When a surface Ru atom (bonded to O and 9 Ru, and to P of the adsorbate; 1.0 Å below the adsorbate-free surface's top heavy atom; one of 2 alike) beside reacted PH3 (split into PH2 (on Ru) and H (on Ru)) on (2×2)-O_hcp/Ru(0001) at θ_O = 0.25 (surface concentration Γ = 0.99 nm⁻²) is calculated with r2SCAN on r2SCAN+rVV10 geometries (remark: other products may be lower), the net Bader charge of the ruthenium atom in the ground state is 0.18 e and the final-state Bader charge of Ru, including the core-hole charge is -0.13 e.
We ran r2SCAN on r2SCAN+rVV10 geometries on a surface Ru atom (bonded to 6 Al and 4 Ru, and to F of the adsorbate; level with the adsorbate-free surface's top heavy atom) beside adsorbed atomic F on clean RuAl(110) (surface concentration Γ = 1.00 nm⁻²) and found that its net Bader charge of the ruthenium atom in the ground state is -1.46 e and its final-state Bader charge of Ru, including the core-hole charge is -1.34 e.